Computed values

Ta3VCr7Al (space group P3m1), neutral Cr vacancy (site 2 of 3), 36-atom cell / DFT (LDA) / density of states within about 0.4 eV of the Fermi level: 0.983 states/eV per atom
orthorhombic In2Pt5 (space group Cccm), O_i×, cell size N_atoms = 28 / DFT-r2SCAN / density of states within about 0.4 eV of the Fermi level: 0.491 states/eV per atom
AuCu3Al2 (space group C2/c), neutral Al-on-Cu antisite (next to 6 Al, 2 Au and 4 Cu), 48-atom cell / DFT-r2SCAN / density of states within about 0.4 eV of the Fermi level: 0.224 states/eV per atom
monoclinic Al4Cu2NiRh (space group C2) / OFR2 / density of states within about 0.4 eV of the Fermi level: 0.318 states/eV per atom
monoclinic IrMgP (space group P21/c), Fe_Ir, sublattice concentration 1/8 / DFT-PBEsol / density of states within about 0.4 eV of the Fermi level: 0.302 states/eV per atom
monoclinic PdNiCo6Fe (space group Cm) / DFT-r2SCAN / density of states within about 0.4 eV of the Fermi level: 0.804 states/eV per atom / spin polarisation near the Fermi level: -67.38 % / largest spin moment on one atom: 2.996 μB / energy of mixing from FeCo6Pd2 and FeCo6Ni2 in the C2/m structure: 3.252 meV/atom
Hf3NbS8 (space group P-3m1), Br substituting for S (site 3 of 4), 1 in 24 / optB88-vdW / density of states within about 0.4 eV of the Fermi level: 0.321 states/eV per atom
Ba2PtCu (space group R3m), Rb substituting for Ba (site 1 of 2), 1 in 14 / r2SCAN+SOC / density of states within about 0.4 eV of the Fermi level: 0.672 states/eV per atom
Ta5Cu (space group P-1) / DFT (LDA) / density of states within about 0.4 eV of the Fermi level: 0.861 states/eV per atom
tetragonal Al2Zr3 (space group P42/mnm) / DFT-PBEsol / density of states within about 0.4 eV of the Fermi level: 1.032 states/eV per atom
hexagonal ZrP (space group P63/mmc), Sc_Zr, x_Sc = 25% / DFT (LDA) / density of states within about 0.4 eV of the Fermi level: 0.340 states/eV per atom
tetragonal SnPd4Ca2Si3 (space group P-4m2), In_Sn, sublattice concentration 1/4 / DFT-r2SCAN / density of states within about 0.4 eV of the Fermi level: 0.441 states/eV per atom
Y8ZnTe4Se3 (space group R-3m), neutral Zn-on-Y antisite (next to 2 Se, 3 Te and 1 Zn), 32-atom cell / GAM / density of states within about 0.4 eV of the Fermi level: 0.441 states/eV per atom
cubic AlMn (space group Pm-3m), Mg_Mn, sublattice concentration 1/16 / r2SCAN+rVV10 / density of states within about 0.4 eV of the Fermi level: 0.490 states/eV per atom / spin polarisation near the Fermi level: -39.14 % / largest spin moment on one atom: 3.409 μB
orthorhombic InCu6Si (space group Pmm2) / DFT-r2SCAN / density of states within about 0.4 eV of the Fermi level: 0.277 states/eV per atom
trigonal Ge3Si2C (space group P3m1), V_Ge× (next to 3 Ge and 1 Si), cell size N_atoms = 24 / DFT-HSE06 (remark: doubtful) / density of states within about 0.4 eV of the Fermi level: 0.216 states/eV per atom
ZrWMo2S8 (space group P-6m2), neutral S vacancy (site 4 of 4), 36-atom cell / DFT (LDA) / density of states within about 0.4 eV of the Fermi level: 0.207 states/eV per atom
cubic InSr3O (space group Pm-3m) / vdW-DF-cx / density of states within about 0.4 eV of the Fermi level: 0.671 states/eV per atom / shear modulus (Hill average): 24.98 GPa / Young's modulus (Hill average): 62.69 GPa / elastic constant C11: 62.69 GPa / elastic constant C12: 32.55 GPa / elastic constant C44: 35.06 GPa
tetragonal TaCo2LaBa2O8 (space group P4/mmm), La_Ba×, cell size N_atoms = 28 / DFT-PBEsol / density of states within about 0.4 eV of the Fermi level: 0.408 states/eV per atom / spin polarisation near the Fermi level: -68.99 % / net spin moment of the cell: 7.957 μB / largest spin moment on one atom: 1.823 μB
hexagonal Zr3O (space group P6322), Cl_O, sublattice concentration 1/6 / DFT-HSE06 / density of states within about 0.4 eV of the Fermi level: 0.483 states/eV per atom
cubic Cu3MoTe4 (space group P-43m), Se_Te, sublattice concentration 1/16 / r2SCAN+SOC / density of states within about 0.4 eV of the Fermi level: 0.706 states/eV per atom
Sc9In3O2 (space group P-3m1) / DFT-HSE06 / density of states within about 0.4 eV of the Fermi level: 0.748 states/eV per atom
LaY5P2As4 (space group C2/m) / DFT-r2SCAN / density of states within about 0.4 eV of the Fermi level: 0.085 states/eV per atom / energy of mixing from La3PAs2 and Y3PAs2 in the Immm structure: 13.18 meV/atom
tetragonal Sn2Co (space group I4/mcm), Cr_Co, sublattice concentration 1/8 / DFT-PBEsol / density of states within about 0.4 eV of the Fermi level: 0.597 states/eV per atom / spin polarisation near the Fermi level: -1.99 % / net spin moment of the cell: 2.171 μB / largest spin moment on one atom: 2.219 μB
orthorhombic Pd3Ru3Ta2 (space group Pmmm), Ni_Pd (next to 2 Pd, 6 Ru and 4 Ta), sublattice concentration 1/12 / DFT-r2SCAN / density of states within about 0.4 eV of the Fermi level: 0.686 states/eV per atom
Ti3Nb2W2N7 (space group P3m1), Hf substituting for W (site 2 of 2), 25% Hf / vdW-DF3-opt2 / density of states within about 0.4 eV of the Fermi level: 0.446 states/eV per atom
Sr2Ca2MgIn3 (space group R3m) / mBEEF / density of states within about 0.4 eV of the Fermi level: 0.532 states/eV per atom
Mg4IrNiIn2 (space group P-6m2), Al substituting for Mg (next to 3 In, 3 Ir, 4 Mg and 1 Ni), 25% Al / WC / density of states within about 0.4 eV of the Fermi level: 0.391 states/eV per atom
Ta2WSnS8 (space group P1), N substituting for S (site 4 of 8), 1 in 16 / HSE12s / density of states within about 0.4 eV of the Fermi level: 0.245 states/eV per atom
tetragonal Sc4Mg5Ca (space group P4/mmm), Ca_Mg× (site 3 of 3), cell size N_atoms = 40 / DFT-r2SCAN / density of states within about 0.4 eV of the Fermi level: 0.979 states/eV per atom
trigonal Nb2Ta6Ti (space group P-3m1), Mo_Nb, sublattice concentration 1/8 / DFT-r2SCAN / density of states within about 0.4 eV of the Fermi level: 1.291 states/eV per atom
orthorhombic Al3ZnSc2 (space group Pmm2), Li_Zn, x_Li = 12.5% / DFT-r2SCAN / density of states within about 0.4 eV of the Fermi level: 0.465 states/eV per atom